Computed values

According to HISS, a Ga vacancy with added 3 H near the interface of Si3N4 on the polar faces of Al0.25Ga0.75N (interface 1: metal-face Al0.25Ga0.75N(0001)/Si3N4, 3.2 Å into Al0.25Ga0.75N) (remark: one site in one model; the same calculation in HSE06 missed its lab check) has a transition level above valence band of Al0.25Ga0.75N (+1/0) of 1.15 eV.